Computed values

PBEsol gives ScAs (space group P63/mmc) an electrical resistivity due to phonon scattering at 300 K along the least resistive direction of 18.08 μΩ·cm, a ρ$_{max}$/ρ$_{min}$ over crystal directions of 1.45, an electron-phonon resistivity at 77 K in the Ziman approximation of 2.09 μΩ·cm, a temperature coefficient of resistivity (TCR) due to electron-phonon scattering at 300 K of 0.39 % per K, a Drude transport lifetime τ$_{tr}$ at T = 300 K of 31.5 fs and a ħω_p (PBEsol) of 2.77 eV.
r2SCAN gives TaO3 (space group Pm-3m) a maximum magnetic moment on an individual atom of 0.35 Bohr magnetons, a magnetization of 0.19 T, a spin polarization ratio at the Fermi energy (absolute value) of 100 % and an energy gain of the FM state over the most stable alternative spin configuration of 25 meV per magnetic atom.
HSE06 predicts that CdClF (space group R-3m) has a calculated E$_g$^dir of 4.52 eV.
G0W0 from r2SCAN predicts that rhombohedral PtSiS (space group No. 146) has a minimum direct band gap E$_g$ (G0W0 on r2SCAN) of 2.38 eV and an energy difference between the lowest direct and fundamental quasiparticle gaps (G₀W₀, r²SCAN starting point) of 0.33 eV.
r2SCAN+rVV10 gives CdIBr (space group P63mc) a volumetric mass density of 5.46 g/cm^3, a ΔE vs. competing phases of 16 meV per atom and a cohesive energy of the solid of 2.28 eV atom⁻¹.
r2SCAN predicts that monoclinic CsSbS$_2$ (space group No. 15) has a net magnetization of 0.00 μB per atom.
r2SCAN+rVV10 gives rhombohedral Hf$_2$TiN$_2$Cl$_2$ (space group No. 160) a calculated band gap of 0.00 eV.
r2SCAN+U predicts that orthorhombic Rb$_2$KCoF$_6$ (space group No. 71) has a volume per atom of 17.2 Å³ per atom.